Simulation summary

With r²SCAN, we obtain for an O atom (bonded to 1 In and 2 Ga; 3.13 Å from the defect) at an O vacancy (charge +2; the missing O was bonded to 2 In and 1 Ga; nearest metals Ga at 2.3 Å, In at 2.5 Å, In at 2.6 Å, Zn at 2.9 Å and In at 3.1 Å) in non-crystalline In–Ga–Zn oxide with [In]:[Ga]:[Zn] = 3:2:1 (remark: such values missed their lab check; a learned potential made the glass) a ¹⁷O C_Q of 3.94 MHz and a ηQ of 0.80.
With HSE, we obtain for the complex formed by Sn on the Hf site and a Li interstitial defect in monoclinic HfO2 (P2_1/c) (charge 0, spin 1/2, about C1 symmetry, nucleus: O with 3 Hf at 2.15 to 2.23 Å and 1 Sn at 2.17 Å, 2.17 Å from the atom with the most spin) (remark: this charge is never the stable one) a ¹⁷O principal hyperfine coupling constant (smallest in magnitude) of -48.2 MHz, a ¹⁷O principal hyperfine coupling constant (middle by magnitude) of -48.5 MHz, a principal component of A(¹⁷O) with the largest absolute value of -79.9 MHz and a core-polarisation term of the isotropic ¹⁷O HFCC of 7.85 MHz.
With PBEsol on HSE06 geometries, we obtain for Re on Si's site in β-Si3N4 (P63/m) (charge 0, spin 1/2, about Cs symmetry, nucleus: Si with 4 N at 1.72 to 1.73 Å, 5.28 Å from the atom with the most spin, mean of 2 alike) a Voronoi atomic spin population ρ of 0.001 electrons.
Calculations on the elementary step Al(CH3)2Cl* → Al(CH3)2* + Cl* on RuAl(100) (Al termination) with acac pre-adsorbed at 2.5 per nm² (1.61 nm² cell, acac: acetylacetonate) with harmonic transition-state theory on optB88-vdW//rev-vdW-DF2 (remark: the same calculation in rev-vdW-DF2 missed its lab check on clean surfaces' barriers; the saddle has no imaginary mode on a rigid slab; may be too fast, as any rise to the separated fragments isn't counted) yield a 200 °C forward rate constant, log10(k/s⁻¹) of -0.5, a 300 °C forward rate constant, log10(k/s⁻¹) of 1.7 and a 400 °C forward rate constant, log10(k/s⁻¹) of 3.2.
Calculations on HCHO adsorbed on the Mo(110) surface with 2.3 preadsorbed EtCp ligands per nm² (supercell area of 1.75 nm²) with rev-vdW-DF2 (remark: this method missed its lab check on clean surfaces; the clean surface's cell may differ in width) yield a change in adsorption energy relative to the clean surface (positive = weaker binding) of 0.04 eV.
With TASK on r²SCAN+rVV10 geometries, we obtain for a RhAl(001)/PbZr0.5Ti0.5O3(001)/RhAl(001) capacitor (P4mm film, Rh-terminated electrodes) under short-circuit boundary conditions (16 cation planes thick, ending in (Zr,Ti)O2 below and PbO above, ordered alloy, CsCl-type RhAl strained to fit the film, abrupt single-domain model, polarized away from the top interface) (remark: not checked against measurements; the electrode is strained by up to 5.2%; a band edge is near the Fermi level in r2SCAN+rVV10, so carriers may spill into the film) a through-thickness electric field in the film (positive along P, negative against it) of -5.5 MV/cm.
Calculations on an O atom (bonded to 2 In and 2 Zn; 2.59 Å from the defect) at interstitial H (charge -1; as H on metal; nearest metals In at 1.8 Å, In at 1.9 Å, Zn at 2.7 Å, Zn at 3.4 Å and In at 3.4 Å) in amorphous In-Ga-Zn oxide (In:Ga:Zn = 5:1:3) with r²SCAN (remark: such values missed their lab check; a learned potential made the glass; usually not the lowest form at this charge; includes a lasting rearrangement of the glass) yield a ¹⁷O C_Q of -0.82 MHz and a ηQ of 0.76.
With rev-vdW-DF2, we obtain for the band of the Si-O stretch of OH bonded to Si (the higher in wavenumber of 2 such; 2 modes per cell) at the reacting site after the step O-H* + SiMe3(NMe2) → O-SiMe2(NMe2)* + CH4 on amorphous SiO2 with 4.1 OH/nm² (1.5 nm² surface cell) (remark: not checked against measurements; one small patch, and a learned potential made the glass; the product may have lower forms) a surface-normal component of the infrared intensity per cell of 110 km/mol.
With r²SCAN+rVV10, we obtain for V_O + H near the interface of amorphous SiO2 on single-layer MoS2 (z = 1.8 Å into amorphous SiO2, with z = 0 at interface 1) (remark: one site in one model; one charge is only metastable; the passivant doesn't stay bonded at the defect; includes a wider rearrangement of the stack; an unsure charge correction; the same calculation in HSE06 missed its lab check) a trap level Et(+3/+1) measured from EV of the MoS2 monolayer of -0.87 eV.
Calculations on the aqueous cleavage of the Si-C bond of Si(OH)3-CH3 (a cluster model of a low-k organosilicate) by HF (6 further explicit waters, etchant at 1 mol/L, an alternative to the lowest path found, associative path) with PBE0-D3(BJ)/SMD//B3LYP-D4 (remark: this method missed its lab check) yield a Gibbs energy of activation at 25 °C taken as the largest increase from the reactants or any preceding minimum of 167.7 kJ/mol.
Calculations on an In interstitial defect in WC (P-6m2) with r²SCAN (remark: not checked against measurements; it pushes an atom of C off its site) yield an E_sol(In) vs. bulk In of 14.68 eV.
Calculations on Nb6/Pt(111) (most stable horizontal arrangement) with r²SCAN+rVV10 (remark: the program warned about an electronic state) yield a smallest Nb-Nb separation within the cluster of 2.58 angstrom, a d_min(Pt_surf) of 2.43 angstrom, a total Bader charge of the cluster of 4.34 e, a sum of the Hirshfeld spin moments of the cluster atoms of 1.7 μB and a metal–support adhesion energy of the whole cluster, with the free cluster held in its adsorbed shape (positive if bound) of 23.91 eV.
Calculations on an In atom (bonded to 6 O; 2.80 Å from the defect) at interstitial H (charge +1; as a hydroxyl; nearest metals Ga at 2.4 Å, In at 2.6 Å, In at 2.7 Å, In at 2.8 Å and In at 3.1 Å) in indium gallium oxide (amorphous, 3 In per 1 Ga) with r²SCAN (remark: such values missed their lab check, which had only other elements; a learned potential made the glass) yield a QCC C_Q for In-115 of -239 MHz and a ηQ of 0.45.
With r²SCAN, we obtain for substitutional Ti at the Si site near the interface between SiO2 and the polar faces of 4H-SiC (in 4H-SiC at a depth of 1.3 Å from its C-face (000-1) interface with SiO2 (no. 2), 4 C in the site's first shell) (remark: one site in one model; shallow levels aren't counted; includes a wider rearrangement of the stack; its depth differs with its charge) a stable charge state at the VBM of 4H-SiC of 0.00 e and a stable charge q for a Fermi energy at the 4H-SiC conduction-band edge of -2 e.
With rev-vdW-DF2, we obtain for solid Ba(C14H23)2(thf) (C14H23 has SMILES CC(C)c1cc(C(C)C)c(C(C)C)[cH-]1) (molecular crystal, space group C2/c, 2 formula units per primitive cell, hypothetical packing copied from the Sr analogue) (remark: this method missed its lab check on differences between like compounds; melting and decomposition are ignored; this method overstates metal-organics' vapor pressures, on average over tenfold; this functional's sublimation energies depend on the pseudopotentials) a log10 of the 25 °C saturation vapor pressure in Pa of -11.5, a log10 of the 200 °C saturation vapor pressure in Pa of 0.4, a log10 of the 250 °C saturation vapor pressure in Pa of 2.3, a log10 of the 300 °C saturation vapor pressure in Pa of 3.8 and a sublimation temperature T_sub at a vapour pressure of 1 mmHg of 519 K.
Calculations on Ca solute atom at an Cd lattice site near the I2 SF on (0001) of CdSe (P6_3mc) (defect charge of 0) with HSE06 on r²SCAN geometries (VASP) (remark: not checked against measurements) yield an E_seg at the site nearest the fault plane, negative for binding of 0.033 eV and a ΔE_seg (most favorable site near the fault, negative = segregation favored) of 0.013 eV.